formula & symmetry & theory & average volume per atom [Å3/atom] \\
\hline
ZnAlInSe4 & I-4 & r²SCAN & 25.7 \\